First-principles data

ordered W0.375Mo0.625 (P4mm), with the lattice vectors of Ta3Mo5 by HSE06 (remark: doubtful) -> D(E) averaged from about 0.2 eV below to about 0.2 eV above EF 0.406 states/eV per atom
TiNbAlC (P-3m1) by WC -> D(E) averaged from about 0.2 eV below to about 0.2 eV above EF 0.306 states/eV per atom
Zn2Si (Fm-3m), (001)-plane biaxial strain: +2% by LDA -> D(E) averaged from about 0.2 eV below to about 0.2 eV above EF 0.222 states/eV per atom, average electron speed at the Fermi level 10.05 10⁵ m/s, strain energy 4.067 meV/atom, average in-plane normal stress (+ tensile, − compressive) 1.517 GPa
LuNi4Ge (F-43m), with the lattice vectors of LuNi4Sn by HSE06 -> D(E) averaged from about 0.2 eV below to about 0.2 eV above EF 0.530 states/eV per atom